Computed values

## Sr$_{2}$CoOsO$_{6}$ [I4/m], (100) surface, 8.2 Å film
r²SCAN+rVV10 results
remark: doubtful: it includes the strain energy of another functional's geometry
specific surface energy: 1.4 J/m2

## Gd$_{2}$Ge$_{2}$O$_{7}$ [C2/m], (110) surface, 11.1 Å film
r²SCAN+SOC results
remark: doubtful: it includes the strain energy of another functional's geometry
specific surface energy: 0.9 J/m2

## IrCo$_{2}$Pt [R$\bar{3}$m], (11$\bar{2}$0) surface, 7.9 Å film
HSE06 hybrid DFT results
remark: doubtful: it includes the strain energy of another functional's geometry
specific surface energy: 2.1 J/m2

## Mg$_{4}$Pt$_{2}$Ag [R$\bar{3}$m], (10$\bar{1}$1) surface, 11.5 Å film
PET-MAD-S 1.6 (machine-learned potential) results
specific surface energy: 1.3 J/m2

## Hf$_{2}$TiNbN$_{4}$ [I$\bar{4}$m2], (100) surface, 8.8 Å film
MACE-MPA-0 (machine-learned potential) results
specific surface energy: 1.2 J/m2

## CrZrCN [R3m], (11$\bar{2}$0) surface, 6.3 Å film
r2SCAN meta-GGA results
remark: not the ground state; doubtful: it includes the strain energy of another functional's geometry
specific surface energy: 3.1 J/m2

## TiMo$_{3}$ [Immm], (010) surface, 8.8 Å film
HSE06 hybrid DFT results
remark: doubtful: it includes the strain energy of another functional's geometry
specific surface energy: 2.9 J/m2

## InGa$_{4}$Al [C2/m], (100) surface, 13.5 Å film
WC results
remark: doubtful: it includes the strain energy of another functional's geometry
specific surface energy: 0.6 J/m2

## TaPd5Al4 [P4/mmm], (110) surface, 4.2 Å film
GGA-PBEsol results
specific surface energy: 1.7 J/m2

## BaSrMgAs2 [Cmc21], (110) surface, 13.1 Å film
MS1 results
remark: doubtful: it includes the strain energy of another functional's geometry
specific surface energy: 0.9 J/m2

## Ba$_{3}$MnSb$_{2}$O$_{6}$ [P$\bar{3}$m1], (10$\bar{1}$0) surface, 5.0 Å film
r2SCAN meta-GGA results
specific surface energy: 0.7 J/m2

## VAgAl2 [P4/mmm], (110) surface, 3.9 Å film
HSE12s results
remark: doubtful: it includes the strain energy of another functional's geometry
specific surface energy: 1.5 J/m2

## BaSr3Zn2 [P4mm], (110) surface, 8.3 Å film
r2SCAN meta-GGA results
specific surface energy: 0.5 J/m2

## marcasite-type OsTe$_{2}$, (010) surface, 12.8 Å film
r2SCAN meta-GGA results
specific surface energy: 1.2 J/m2

## Sr$_{2}$Pd$_{2}$Ga [Immm], (100) surface, 4.3 Å film
MACE-MPA-0 (machine-learned potential) results
specific surface energy: 0.6 J/m2

## VRu2Zn [Fm-3m], (110) surface, 8.4 Å film
vdW-DF-cx results
remark: doubtful: it includes the strain energy of another functional's geometry
specific surface energy: 2.6 J/m2

## InAl3P2Sb2 [P3m1], (11-20) surface, 8.3 Å film
r²SCAN+D3(BJ)+SOC results
remark: doubtful: it includes the strain energy of another functional's geometry
specific surface energy: 0.7 J/m2

## Ta$_{2}$Ni$_{3}$ [P4/nmm], (100) surface, 9.4 Å film
GGA-PBEsol results
specific surface energy: 3.2 J/m2

## RuRh$_{3}$Co$_{2}$ [P3m1], (11$\bar{2}$0) surface, 6.6 Å film
GGA-PBEsol results
specific surface energy: 3.0 J/m2

## SrGa$_{2}$Si$_{2}$ [P$\bar{3}$m1], (11$\bar{2}$0) surface, 4.2 Å film
HSE06 hybrid DFT results
remark: doubtful: it includes the strain energy of another functional's geometry
specific surface energy: 0.7 J/m2

## SrZn$_{2}$F$_{6}$ [P$\bar{3}$1m], (11$\bar{2}$0) surface, 8.0 Å film
r2SCAN meta-GGA results
specific surface energy: 0.6 J/m2

## SrIn5 [P6/mmm], (10-10) surface, 4.5 Å film
HSE06 hybrid DFT results
remark: doubtful: it includes the strain energy of another functional's geometry
specific surface energy: 0.6 J/m2

## CaTaGe [P4/nmm], (101) surface, 7.2 Å film
r2SCAN meta-GGA results
specific surface energy: 1.7 J/m2

## Mn$_{2}$Co$_{3}$Ge [P$\bar{3}$m1], (10$\bar{1}$0) surface, 3.5 Å film
GGA-PBEsol results
specific surface energy: 2.7 J/m2

## Sc$_{2}$Cu$_{2}$Sn [Cmmm], (110) surface, 3.9 Å film
GGA-PBEsol results
specific surface energy: 1.6 J/m2

## YAgAl4Ge2 [R-3m], (11-20) surface, 4.2 Å film
r2SCAN meta-GGA results
specific surface energy: 1.0 J/m2

## Mg$_{4}$ScSe$_{5}$ [I4/mmm], (100) surface, 7.7 Å film
GGA-PBEsol results
specific surface energy: 0.8 J/m2

## MgScRhPd [F$\bar{4}$3m], (110) surface, 4.5 Å film
r²SCAN+SOC results
specific surface energy: 1.4 J/m2

## Pd$_{3}$S [Cmcm], (100) surface, 3.7 Å film
r2SCAN meta-GGA results
specific surface energy: 1.5 J/m2

## CsSnSb [C2/m], (110) surface, 8.4 Å film
BLYP results
remark: doubtful: it includes the strain energy of another functional's geometry
specific surface energy: 0.1 J/m2

## TaSiP [P4/nmm], (100) surface, 5.1 Å film
PET-OMat-S (machine-learned potential) results
specific surface energy: 2.0 J/m2

## AuCuF6 [R-3], (11-20) surface, 10.6 Å film
LAK results
remark: doubtful: it includes the strain energy of another functional's geometry
specific surface energy: 0.4 J/m2